First-principles data

HSE06 predicts that a B(O) center in bixbyite yttria (remark: a charge may not be stable; the carriers may be the host's own; the host's gap may be too narrow) has a transition level above valence band (-1/-3) of 5.37 eV and a transition level below conduction band (-1/-3) of 0.28 eV. r2SCAN on HSE06 geometries predicts that a vacancy of O in β-Ga2O3 (C2/m) (charge +1, spin 1/2, on the O site with 3 Ga at a mean 1.91 Å, about Cs symmetry, nucleus: O with 3 Ga at 1.83 to 1.96 Å, 3.23 Å from the atom with the most spin, mean of 2 alike) (remark: this charge is never the stable one) has a quadrupole coupling eQVzz/h of ¹⁷O of 4.65 MHz and a net spin on the atom (in its Voronoi cell) of 0.022 electrons. LDA on rescaled PBEsol geometries gives the (3 2 -1) free surface of WSi2 (tungsten disilicide) (C11b structure, unreconstructed, vicinal to (110), third lowest-energy edge termination in PBEsol at midway chemical potentials, whose least coordinated atom is W with 5 neighbours, with 1 fewer Si atom per period than the crystal and its terraces would have) (remark: not checked against measurements) a surface energy (chemical potentials midway between the pure elements' limits) of 3.24 J/m². ωB97X-D3(BJ) predicts that the transition state of the gas-phase ligand exchange Rh(CH2CHCH2)3 + SiH2Cl2 → Rh(CH2CHCH2)2Cl + SiH2ClCH2CHCH2 (singlet path) has a Rh-C distance (breaking bond) of 2.36 Å, a Rh-C Mayer bond order (breaking bond) of 0.77, a Si-Cl distance (breaking bond) of 2.34 Å, a Si-Cl Mayer bond order (breaking bond) of 0.70, a Rh-Cl distance (forming bond) of 3.41 Å and a Rh-Cl Mayer bond order (forming bond) of 0.12.